ZnHgCd₃Se₅ (Cm), Cm order with 67% unlike pairs; Stillinger-Weber (force field); energy per atom referenced to the Cm-ordered phase with 33% unlike pairs: 0.764 meV per atom